Simulation summary

Q: What does PBEsol on rescaled r²SCAN geometries give for interstitial C paired with interstitial O in copper (Fm-3m, No. 225) (108-atom host supercell, solutes separated by 4.34 Å, no host atom adjacent to both, 6 copper atoms around C and 6 around O) (remark: not checked against measurements; may not be converged with the k-mesh)?
A: The binding energy (positive if they attract) is 0.013 eV.